- FrRuS2 [Immm]: r2SCAN+rVV10 effective mass of electrons 2.70 m_e
- C17H17BrClNO3 [P-1]: r2SCAN+rVV10 effective mass of electrons 2.00 m_e
- CsOsC3O3Cl3 [P21/c]: r2SCAN effective mass of electrons 14.00 m_e
- NpPu4O10 [I4/m]: r2SCAN effective mass of electrons 7.30 m_e
- Mg2Mn3O8 [P63mc]: r2SCAN+U effective mass of electrons 1.50 m_e
- CaNb2N4 [Cmcm]: r2SCAN effective mass of electrons 0.62 m_e
- KTe3O6F [R-3]: r2SCAN effective mass of electrons 1.30 m_e
- K3NaTl4Br8 [R-3m]: r2SCAN+rVV10 effective mass of electrons 0.45 m_e
- Sr3GeS4 [Pmmm]: r2SCAN+rVV10 effective mass of electrons 0.24 m_e
- PbGa2PaBr8 [P2/m]: r2SCAN+rVV10 effective mass of electrons 9.20 m_e
- C6H9ClN2O2 [C2/c]: r2SCAN+rVV10 effective mass of electrons 3.10 m_e
- NaCe2Ag3S6 [C2/m]: r2SCAN effective mass of electrons 43.00 m_e
- SbP2O6F [C2/c]: r2SCAN effective mass of electrons 1.50 m_e
- Na3Sc2PuS6 [C2/m]: r2SCAN effective mass of electrons 28.00 m_e
- Cs2SrPa2O7 [I4/mmm]: r2SCAN effective mass of electrons 26.00 m_e
- MgZr2F10 [C2/c]: r2SCAN effective mass of electrons 6.00 m_e
- C22H26CdN4O6 [C2]: r2SCAN+rVV10 effective mass of electrons 2.50 m_e
- orthorhombic SiP2 [Pbam]: r2SCAN+rVV10 effective mass of electrons 0.35 m_e
- RbAg3HfSe4 [P-43m]: r2SCAN+rVV10 effective mass of electrons 0.30 m_e
- Sr5P8 [C2/m]: r2SCAN+rVV10 effective mass of electrons 0.63 m_e
- C8H10N8O2 [P21/c]: r2SCAN+rVV10 effective mass of electrons 6.60 m_e
- RaZrO3 [Pm-3m]: r2SCAN effective mass of electrons 0.58 m_e
- Ca2MgWO6 [I4/m]: r2SCAN effective mass of electrons 1.60 m_e
- Fr2MnTiS4 [Fddd]: r2SCAN+rVV10 effective mass of electrons 2.80 m_e
- Na2HoTmS4 [P2/m]: r2SCAN effective mass of electrons 0.56 m_e
- CsMgRhF6 [Imma]: r2SCAN effective mass of electrons 2.90 m_e
- NaLiUBr6 [P-31c]: r2SCAN+U effective mass of electrons 31.00 m_e
- KNa(BH4)2 [R-3m]: r2SCAN effective mass of electrons 0.75 m_e
- Ca2ZnSnO5 [Cmc21]: r2SCAN effective mass of electrons 0.34 m_e
- Rb2CaBrCl3 [Immm]: r2SCAN+rVV10 effective mass of electrons 0.46 m_e
- Na2GaTiCl6 [P1]: r2SCAN+U+rVV10 effective mass of electrons 6.20 m_e
- TcH2Br6 [C2/c]: r2SCAN+rVV10 effective mass of electrons 23.00 m_e